Computed values

Q: What does harmonic transition-state theory on optB88-vdW//rev-vdW-DF2 give for the reaction hfac* + HCOOH* → Hhfac* + HCOO* on Rh(100) (Hhfac: hexafluoroacetylacetone (enol), hfac: hexafluoroacetylacetonate) (remark: the same calculation in rev-vdW-DF2 missed its lab check on barriers)?
A: The log10(k_rev/s⁻¹) at 300 °C, per site at unit coverages is 8.4.

Task: estimate the rev-vdW-DF2 result for SiH3CH3(ads) → SiH2CH3(ads) + H(ads) on Me-amd-precovered (3.2 nm⁻²) Co/Si-terminated CoSi(100) (1.56 nm² cell, Me-amd: N,N'-dimethylacetamidinate) (remark: the layer has a lower arrangement that the search missed).
Answer: Si-H bond length in the transition state (breaking bond) 2.58 angstrom, magnitude of the TS imaginary frequency with the slab atoms held fixed 405 cm^-1, Bader charge on the adsorbate in the transition state (net) -0.59 e and zero-point vibrational energy correction to the forward reaction barrier -0.04 eV

Q: What does r²SCAN+rVV10 give for the etch step *YF3 + HF(g) → *YF3-F + H (on 1 O), where F is shared with Y (HF splitting its H-F bond) on fluorinated cubic bixbyite Y2O3(111) with F density 9.3 nm⁻² (cell area 1.94 nm²) (remark: not checked against measurements; an adsorbed atom ends beneath the surface; the surface has many forms, and lower ones may exist)?
A: The energy of the same dissociation from the separated reactants to its lowest product found, which may be bonded otherwise than in the equation is -0.74 eV.

Q: What does CCSD(T)//ωB97X-D3(BJ) give for the gas-phase dissociative electron attachment e⁻ + TaMeCl4 → TaCl4⁻ + CH3 (remark: not checked against measurements; a ground state's spin is unsure)?
A: The 0 K thermochemical threshold energy is 0.51 eV.

Q: What does rev-vdW-DF2 give for the band of the antisymmetric N-C stretch of CH3 bonded to N (mixed with the bend of CH bonded to two C and Hf; rock of CH3 bonded to N; the 3rd highest in wavenumber of 3 such; one mode per cell) at the reacting site after the step HfCp(NMe2)3 → Hf(C5H5)(NMe2)2* + NMe2* on p(2×2) buckled-dimer reconstruction of clean Si(100) (1.2 nm² surface cell) (remark: not checked against measurements; the product may have lower forms)?
A: The infrared band strength per cell for out-of-plane polarisation is 0.6 km/mol.

Q: What does HSE06-D3//r²SCAN+rVV10 give for CF2 on the unhydrogenated diamond(100) (2×1) surface with symmetric C–C dimers (not dissociated, surface concentration 0.99E14 cm-2) (remark: the same calculation in r2SCAN+rVV10 missed its lab check)?
A: The adsorption energy (negative if bound) is -3.76 eV.

Task: estimate the r²SCAN ΔSCF on r²SCAN+rVV10 geometries result for an N atom (in C4H12NSi; bonded to H, C and Si, and to Ti of the surface) of the adsorbed product of the step SiH2(NHtBu)2 → SiH2(NHtBu)* + NHtBu* on bare TiN(100) (coverage 0.86 per nm²) (remark: not checked against measurements; the program warned about the relaxation's electronic state; the product may have lower forms).
Answer: initial-state part of the N 1s shift (relative to N bonded to H, C and Si in gaseous SiH2(NHtBu)2, after adding the adsorbate-free surface's work function) 1.16 eV

Q: What does one-shot HSE06 on r²SCAN+rVV10 orbitals and geometries give for a free-standing (011) slab of monoclinic (P21/c) Hf0.5Zr0.5O2 with 8 cation layers (alternately stacked Hf and Zr planes, 1 × (3 O removed, 2 N put in their place) per side per 38 Å² cell) (remark: not checked against measurements; the k-mesh can miss a band edge)?
A: The EEA from the bulk CB edge on the high-vacuum-level side of the film is 0.64 eV and the bulk-based EA of the surface with the lower E_vac is 0.60 eV.

Task: estimate the TASK result for substitutional N on an O site with added H near the amorphous Al2O3/amorphous InGa3Zn2O8 interface (2.5 Å deep in a-InGa3Zn2O8, measured from interface 1) (remark: one site in one model; a metastable level in HSE06; the glass itself may hold the carrier; the passivant doesn't stay bonded at the defect; includes a wider rearrangement of the stack; an unsure charge correction; the same calculation in HSE06 missed its lab check).
Answer: trap energy ET − EV for the +6/+5 transition, with respect to the a-InGa3Zn2O8 valence band 0.74 eV and trap energy ET − EV for the +4/+3 transition, with respect to the a-InGa3Zn2O8 valence band 1.87 eV

Q: What does DD-PBE0 on HSE06 geometries give for Ir(Al) in corundum (Al2O3) (charge -2, spin 1, about C3 symmetry, nucleus: O with 4 Al at 1.80 to 2.08 Å, 4.25 Å from the atom with the most spin, mean of 3 alike) (remark: this charge is never the stable one)?
A: The isotropic hyperfine interaction with the oxygen-17 nucleus is -2.08 MHz, the uniaxial hyperfine constant b of the oxygen-17 nucleus (A∥ = a + 2b) is -0.27 MHz, the eQV_zz/h at the ¹⁷O nucleus is -2.26 MHz and the local spin population from Voronoi analysis is 0.003 electrons.

Q: What does PBEsol give for the band of the symmetric Si-C stretch of CH3 bonded to Si (one mode per cell) at the reacting site after the step SiMe3(NMe2) → SiMe3* + NMe2* on bare (010) surface of β-Ga2O3 (1.4 nm² surface cell) (remark: not checked against measurements; the product may have lower forms; rough, from few k-points)?
A: The integrated IR absorption intensity per cell, summed over both in-plane polarisations is 17 km/mol.

Task: estimate the r²SCAN molecular dynamics result for one impact of a neutral 25 eV Ar atom on bare Cu(100) (incident along the normal, on a line that passes 0.95 Å from Cu at the top and 1.75 Å from Cu at the top, slab at 0 K, depths below the host's highest atom, negative above it) (remark: one trajectory, not a mean).
Answer: distance from the projectile to the nearest atom at 35.8 fs 1.75 angstrom, distance from the projectile to the nearest atom at 48.7 fs 1.90 angstrom, distance from the projectile to the nearest atom at 87.3 fs 2.58 angstrom, distance from the projectile to the nearest atom at 103.9 fs 2.98 angstrom, distance from the projectile to the nearest atom at 120.1 fs 3.39 angstrom and distance from the projectile to the nearest atom at 152.6 fs 4.35 angstrom

Q: What does ωB97X-D3(BJ) give for the product complex of the gas-phase protolysis Pt(MeCp)(CH3)3 + PH3 → Pt(CH3)3(PH2) + MeCpH (singlet; MeCpH: 1-methylcyclopentadiene)?
A: The H–C separation for the bond created by the reaction is 1.10 angstrom and the Mayer bond order of the new H–C bond made by the reaction is 0.92.

Q: What does r²SCAN give for Si at the Σ13 (510)[001] STGB in fcc Al (solute at the Al site with the most free volume, 1 atom per 1.22 nm²) (remark: this method missed its lab check; the solute relaxes over 1 Å off that site)?
A: The impurity segregation energy with respect to the substitutional position in bulk Al (negative = attractive) is -0.09 eV.

Task: estimate the DD-PBE0 on HSE06 geometries result for the Sr(Hf)–Zr(Hf) complex in baddeleyite-type HfO2 (charge -1, spin 1/2, about C1 symmetry, nucleus: Hf with 7 O at 2.02 to 2.42 Å, 2.03 Å from the atom with the most spin).
Answer: local spin population from Voronoi analysis -0.015 electrons

Q: What does LAK on r²SCAN geometries give for an O atom (bonded to 2 In and 1 Ga at 1.82 to 2.15 Å) in amorphous In-Ga-O with In:Ga = 1:1 (defect-free quenched configuration #6) (remark: such values missed their lab check; a learned potential made the glass)?
A: The C_Q(¹⁷O) is 4.82 MHz.